First-principles data

Crystal; Case; Method; Remark; Et − Ev (+2/+1), 4H-SiC [eV]; Et − Ev (+1/0), 4H-SiC [eV]; Et − Ev (0/-1), 4H-SiC [eV]; Et − Ev (-1/-2), 4H-SiC [eV]
interstitial C near the interface of nitrided SiO2 on 4H-SiC(11-20); depth 7.3 Å in 4H-SiC (interface 2), coordination 1C+2Si for q = +2, 1C+3Si for q = -2; HISS; "one site in one model; the same calculation in HSE06 missed its lab check"; 1.01; 1.74; 3.13; 3.31